RPBE//rev-vdW-DF2 gives Al(CH3)3* on Cl-precovered Mo(110), 8.0 Cl nm⁻² (periodic surface cell of 1.12 square nanometres) (remark: the same calculation in rev-vdW-DF2 missed its lab check on clean surfaces; an adsorbed state may be short-lived; it binds differently on the clean surface) an adsorption energy difference from the bare surface (positive if weaker) of 0.78 eV.

ωB97M-V/C-PCM//B3LYP-D4 predicts that the aqueous oxidation of the SiH2-Si back bond at an edge site of an H-capped Si10 cluster modelling silicon (100), by peracetic acid with HF (3 additional explicit water molecules, 1 M preassociated etchant, stepwise oxidation) (remark: this method missed its lab check) has a ΔG‡ at 25 °C (maximum rise in G from the reactants or any prior minimum) of 133.3 kJ mol⁻¹ and a log10(k_Eyring/s⁻¹) per bond at 25 °C with 1 mol/L pre-associated etchant of -10.6.

HSE predicts that a defect pair of B on the C site and Al on the Si site in 3C-silicon carbide in F-43m (most favourable atomic arrangement for each defect charge) (remark: not checked against measurements) has an acceptor level (0/-1) above Ev of 1.04 eV, a pressure coefficient of the energy separation from the VBM up to the (0/-1) level of 1 meV/GPa and a d[EC − ε(0/-1)]/dP of -3 meV/GPa.

HSE06 ΔSCF on r2SCAN geometries gives the O atom (of those within 4 Å) whose 1s level changes most at an O vacancy holding one H (charge -1; with two electrons trapped on metals) in reduced-density amorphous InGaZnO4 (ρ = 5.24 g cm⁻³) (remark: not checked against measurements; a learned potential made the glass; some sites may ionize in a larger cell; some sites include a lasting rearrangement of the glass; most sites are probably less stable than at charge +1) a 1σ spread of the O 1s core-level binding-energy shift over 30 sites of 0.45 eV.

HSE06 on r2SCAN geometries predicts that a Ga atom (bonded to 4 O; 3.54 Å from the defect) at interstitial H (charge +1; as a hydroxyl; nearest metals Ga at 2.4 Å, Zn at 2.6 Å, Ga at 2.7 Å, Zn at 2.9 Å and Ga at 3.1 Å) in amorphous Ga-Zn-O with Ga:Zn = 1:1 (remark: such values missed their lab check; a learned potential made the glass) has a NQCC C_Q for Ga-71 of 24.6 MHz.

DD-r2SCAN gives Ir on the Ga site in zinc blende gallium(III) phosphide in F-43m (net spin moment: 3 μB for charge -1, 2 μB for charge -2) (remark: the spin is unsure; such values missed their lab check) an E(q = -1, Req of q = -2) − E(q = -1, Req of q = -1) of 0.21 eV, a Huang–Rhys factor S for relaxation in charge state -1 from the geometry of charge state -2 of 13, an energy of the effective phonon mode at charge -1, 1D configuration coordinate for the -1/-2 transition of 15 meV, an E(q = -2, Req of q = -1) − E(q = -2, Req of q = -2) of 0.20 eV, a Huang–Rhys factor S for relaxation in charge state -2 from the geometry of charge state -1 of 12 and an energy of the effective phonon mode at charge -2, 1D configuration coordinate for the -1/-2 transition of 15 meV.

PBEsol ΔSCF on HSE06 geometries predicts that a Hf atom (bonded to 5 O at 1.99 to 2.16 Å; 2.4 Å from the defect's centre; 0.4 Å into the amorphous HfO2 from the interface) at an O vacancy (charge +2; 0.6 Å into the amorphous InGaZn4O7 from the interface) in a stack of amorphous HfO2 on amorphous InGaZn4O7 (remark: atoms' shifts narrowly missed their lab check; one small model of the interface; includes a wider rearrangement of the stack; the frozen core made Hf's shifts 21% too large in test molecules) has a Hf 4f chemical shift from the average binding energy in the bulk-like region of the amorphous HfO2 in the absence of the defect of 0.38 eV, a Hf 4f binding energy shift due to initial-state effects, relative to the line averaged over the interior of the amorphous HfO2 before the defect is introduced of 0.39 eV and a Hf 4f CLS, screening part (ref. mean line inside defect-free a-HfO2) of -0.01 eV.

r2SCAN with HSE06 band edges predicts that Ti on Si's site in ZrSiO4 in I41/amd (in the growth that favours it most, with chemical potentials relative to the elements of -7.8 eV for Ti and -7.11 eV for Si) (remark: not checked against measurements) has a defect formation energy of the +2 charge state for EF at the valence band edge of 0.63 eV, a defect formation energy of the 0 charge state for EF at the valence band edge of 0.84 eV, a defect formation energy of the -1 charge state for EF at the valence band edge of 6.41 eV, a defect formation energy of the -2 charge state for EF at the valence band edge of 13.06 eV and a formation energy ΔEf with the Fermi level at the center of the bandgap of 0.84 eV.

LC-ωPBE-D3(BJ)/SMD//B3LYP-D4 gives the aqueous cleavage of the Si-N bond of Si(NHSiH3)F2-NHSiH3 (a cluster model of silicon nitride) by HO2⁻ (keeping its O-O bond) (3 further explicit waters, etchant at 1 mol/L, associative path) (remark: this method missed its lab check; the change with temperature is unreliable; ωB97M-V's Si-N barriers are far below those from measured etch rates) a log10 of the reaction rate per bond in 1/s from the Eyring equation at 80 °C with 1 M etchant of 5.6.

optB88-vdW//rev-vdW-DF2 predicts that the decomposition of MoOCl4* to MoCl4* + O* over silicon-terminated Mo3Si(110) with preadsorbed hydrogen (14.8 atoms/nm²) (periodic surface cell of 1.35 square nanometres) (remark: the same calculation in rev-vdW-DF2 missed its lab check on clean surfaces' barriers; the layer rearranges into a higher form than its reference, and a lower one may exist; it may split as it lands; the saddle has no imaginary mode on a rigid slab; the saddle is mainly another motion than the bond's breaking) has an activation barrier relative to the adsorbed reactant of 0.66 eV.

harmonic transition-state theory on RPBE//rev-vdW-DF2 gives Ni(CH2CHCH2)2* → Ni(CH2CHCH2)* + CH2CHCH2* on the Ni/Si-terminated NiSi(111) surface with 7.8 preadsorbed Ni atoms/nm² (periodic surface cell of 1.16 square nanometres) (remark: an adsorbed state may be short-lived; the barrier may be far too high, as the path may not begin at the reactant's lowest pose; may be too fast, as any rise to the separated fragments isn't counted) a decadic logarithm of the forward rate coefficient in s⁻¹ at 200 °C of 7.4, a decadic logarithm of the forward rate coefficient in s⁻¹ at 300 °C of 8.3 and a decadic logarithm of the forward rate coefficient in s⁻¹ at 400 °C of 9.0.

LDA gives perovskite SrZrO3 with 1 Y for Zr and 1 Ta for Zr in 8 formula units (lowest arrangement found, stress-free, space group P-1, pseudocubic axes a ≤ b ≤ c, single domain at 0 K and fixed strain) (remark: the same calculation in r2SCAN+rVV10 missed its lab check) an average total (electronic + ionic) dielectric constant of 36.8, a zero-frequency relative permittivity along a of 42.2, a b-axis static k value of 37.8 and a static k value in the c direction of 30.5.

r²SCAN predicts that an O atom (neighbours Ga at 1.83 Å (which has 4 O), Ga at 1.96 Å (4 O), In at 2.16 Å (4 O); 2.37 Å from the defect) at interstitial H (charge -1; as H on metal; nearest metals Ga at 1.7 Å, In at 1.9 Å, In at 2.3 Å, Zn at 3.2 Å and Ga at 3.5 Å) in amorphous mixed oxide of indium, gallium and zinc in the atomic proportions 3:1:2 (remark: not checked against measurements; a learned potential made the glass; usually not the lowest form at this charge; without the cell's charged background, about 0.2 eV higher per unit of positive charge; with the core hole its sign may differ) has an initial-state ΔBE(O 1s) vs. the O mean in the defect-free film of 0.22 eV and an initial-state O 1s core-level binding energy shift relative to the same atom in the defect-free structure of -0.52 eV.

ωB97M-V//r2SCAN+rVV10 gives SiH2Cl2 on the fully Si–OH terminated Si(111) surface (molecularly adsorbed at 0.87 per nm²) (remark: not checked against measurements; an idealized termination) a ΔE_ads (negative means binding) of -0.48 eV.

PBEsol ΔSCF on r2SCAN geometries gives Al on B's site next to Si on B's site in h-BN in P63/mmc (at the measured lattice, charge +1, atom: Al with 4 N at 1.75 to 2.09 Å, part of the defect) (remark: such values missed their lab check, which had only other elements) an Al 2p core-level shift with respect to Al_B in the 0 charge state of 1.02 eV.

optB88-vdW//rev-vdW-DF2 predicts that the reaction CH3CH(CH3)OH* → CH3CH(CH3)O* + H* on Ru(0001) precovered with 11.8 F per nm² (1.02 nm² cell) (remark: the same calculation in rev-vdW-DF2 missed its lab check on clean surfaces' barriers) has an activation barrier relative to the adsorbed reactant of 2.18 eV, an Ea,app (from the gas-phase reactant) of 0.50 eV and a transition-state energy relative to that on the clean surface, both referenced to the gas phase of 0.72 eV.

r2SCAN ΔSCF gives an O atom (neighbours Ga at 1.87 Å (which has 5 O), Zn at 1.95 Å (4 O), In at 2.03 Å (5 O); 2.87 Å from the defect) at interstitial H (charge -1; as H on metal; nearest metals Zn at 1.5 Å, Zn at 1.8 Å, Zn at 1.9 Å, Zn at 2.9 Å and Zn at 3.4 Å) in amorphous In-Ga-Zn oxide (In:Ga:Zn = 2:1:3) (remark: not checked against measurements; a learned potential made the glass; usually not the lowest form at this charge; includes a lasting rearrangement of the glass; without the cell's charged background, about 0.2 eV higher per unit of positive charge) an O 1s core-level shift (CLS) from the mean O binding energy in the pristine film of -0.45 eV.

r²SCAN gives titanium aluminide in P4/mmm (L1₀, constrained uniaxial strain normal to (100), lateral strains zero) (remark: run without spin, though a magnetic state lies lower at the highest stress) a σ_true (tension, ε = 1.2%) of 2.24 GPa, a σ_true (tension, ε = 3%) of 5.45 GPa, a σ_true (tension, ε = 6%) of 10.3 GPa, a σ_true (tension, ε = 9%) of 14.5 GPa, a σ_true (tension, ε = 12%) of 17.9 GPa and a σ_true (tension, ε = 15%) of 20.7 GPa.

r2SCAN on r2SCAN+rVV10 geometries gives a C atom (bonded to 3 H and C) of intact adsorbed (1,3-cyclohexadiene)(methylcyclopentadienyl)iridium on bare (111)-oriented copper surface (adsorption density 0.67 nm⁻²) (remark: partly dissociated, with a bond stretched by over 18%) a ground-state Bader charge of C of -0.01 e, a Bader charge of C with the core hole (hole charge included) of -1.14 e and a core-hole-induced increase in the adsorbate's Bader electron count (overestimates CT) of 0.56.

ωB97X-D3(BJ) predicts that the post-reaction complex of the gas-phase protolysis Rh(CH2CHCH2)(CO)2 + PH3 → Rh(PH2)(CO)2 + CH3CHCH2 (S = 0) has a S − ΣS(free reactants) at 298 K, 1 bar of -137.5 J/(mol K) and a total Hirshfeld charge of the reactant 1 fragment of 0.14 e.

B3LYP-D4/C-PCM gives the first transition state for acid hydrolysis with H3O⁺ of the Si-O bond between Si(OH)2F and OSi(OH)3 in a SiO2 cluster model, in water (1 further explicit water, etchant at 1 mol/L, associative path; at this point: Si-O forms) a Si–O_LG distance (LG: leaving group) of 1.624 Å, a magnitude of the imaginary wavenumber of 111 cm-1, a r(Si–O, forming) of 2.224 Å and an angle of the bond being formed to the leaving-group bond of 83 degrees.

DD-RSH-CAM predicts that P on S's site in galena (PbS) in Fm-3m has a r_min(P–Pb), charge state q = -1 of 2.85 Å and an off-centre displacement of the P atom at charge -1 of 0.01 Å.

LAK on r2SCAN geometries gives a Ga atom (bonded to 4 O; 2.87 Å from the defect) at an O vacancy (charge 0; the missing O was bonded to 2 Ga and 1 Zn; nearest metals Zn at 1.5 Å, Ga at 1.9 Å, Ga at 2.4 Å, Ga at 2.9 Å and Zn at 3.2 Å) in amorphous Ga-Zn-O with Ga:Zn = 1:2 (remark: such values missed their lab check; a learned potential made the glass; includes a lasting rearrangement of the glass) a NQCC C_Q for Ga-71 of 9.0 MHz.

PBEsol on HSE06 geometries predicts that Re on Hf's site in monoclinic HfO2 in P21/c (charge +2, spin 1/2, about C1 symmetry, nucleus: O with 1 Re at 2.00 Å and 3 Hf at 2.20 to 2.33 Å, 2.0 Å from the atom with the most spin) has an a_iso(¹⁷O) of -0.32 MHz, a ¹⁷O anisotropic HFCC A_aniso (A∥ = A_iso + 2A_aniso) of -5.27 MHz, a ¹⁷O nuclear quadrupole coupling e²Qq/h of -3.86 MHz and a ∫(ρ↑ − ρ↓) dV over the atom's Voronoi cell of 0.033 electrons.

TASK on r2SCAN geometries predicts that P63mc ZnO containing 2.6×10²¹ cm⁻³ of Ge_Zn substitutional defects (6.25% of Zn sites) (q = 0 dopants in a periodic supercell, undoped-host r2SCAN lattice parameters, site symmetry Cs, scalar-relativistic) (remark: not checked against measurements; one dopant per cell can't show mixed charge states) has a host-band free-carrier count per dopant of 0.00.

rev-vdW-DF2 gives gaseous In(C7H14NOS)3 (C7H14NOS has SMILES CC(C)N(C(=O)[S-])C(C)C) (derived from the crystal (space group P-1, 2 formula units per primitive cell)) a harmonic frequency of the softest vibrational mode of 10 cm-1.

rev-vdW-DF2 predicts that an adlayer of CoCp on Co/Si-terminated CoSi2(110) (periodic surface cell of 1.62 square nanometres) (remark: not checked against measurements) has an average formation energy per adsorbate at a coverage of 0.6 nm⁻², relative to bulk Co and gas-phase CH4 and H2 of 4.24 eV, an average formation energy per adsorbate at a coverage of 1.2 nm⁻², relative to bulk Co and gas-phase CH4 and H2 of 4.22 eV, an average formation energy per adsorbate at a coverage of 1.9 nm⁻², relative to bulk Co and gas-phase CH4 and H2 of 4.24 eV, an average formation energy per adsorbate at a coverage of 2.5 nm⁻², relative to bulk Co and gas-phase CH4 and H2 of 4.24 eV, an average formation energy per adsorbate at a coverage of 3.1 nm⁻², relative to bulk Co and gas-phase CH4 and H2 of 4.67 eV and an average formation energy per adsorbate at a coverage of 3.7 nm⁻², relative to bulk Co and gas-phase CH4 and H2 of 4.91 eV.

r²SCAN predicts that Al_Zr defect near the interface between amorphous ZrO2 and the amorphous Al2O3 beneath it (2.7 Å deep in the a-ZrO2 layer measured from interface 1, bonded to 8 O) (remark: one site in one model; includes a wider rearrangement of the stack; involves a charge at which the stack's own anions bond to each other; not converged with the cell's size; the same calculation in HSE06 missed its lab check) has an effective electron correlation energy, U_eff, of the defect in charge state 0 of -0.52 eV.

r²SCAN predicts that P migration by the interstitial mechanism in TiSi in Pnma (remark: not checked against measurements) has a classical energy barrier to three-dimensional migration (no ZPE) of 2.21 eV and a migration energy for three-dimensional diffusion including zero-point energy of 2.20 eV.

r2SCAN-D4/SMD//B3LYP-D4 gives the aqueous cleavage of the Si-Ge bond of SiH2(OH)-GeH3 (a cluster model of SiGe) by NH2O⁻ (3 further explicit waters, etchant at 1 mol/L, associative path) (remark: this method missed its lab check; ωB97M-V's barriers for Ge and SiGe are far above those from measured etch rates) a ΔG‡ at 25 °C (maximum rise in G from the reactants or any prior minimum) of 30.9 kJ mol⁻¹ and a log10 of the reaction rate per bond in 1/s from the Eyring equation at 25 °C with 1 M etchant of 7.4.

PBE0-D3(BJ)//ωB97X-D3(BJ) predicts that the gas-phase reaction Hf(CH3O)(MeCp)2(CH3) + cyclo[OSiH2OSiH2] → Hf(OSiH2OSiH2(cyclo[C(CH3)CHCHCHCH]))(CH3O)(MeCp)(CH3) (second reactant: a molecular model of a siloxane ring of two Si; surface modeled: silica) (remark: not checked against measurements) has a 298 K reaction enthalpy of -76.8 kJ mol⁻¹.

RPBE on r2SCAN geometries predicts that dissolved Ca in TaN in P-62m (rich limits set by the pure elements or spontaneous vacancies, ignoring other compounds) (remark: the same calculation in r2SCAN missed its lab check; may not be converged with the cell's size; this route is in doubt) has a Q (V_Ta mechanism, equilibrium, Ta-rich, from the most stable site) of 6.10 eV and a Q (V_Ta mechanism, equilibrium, N-rich, from the most stable site) of 4.13 eV.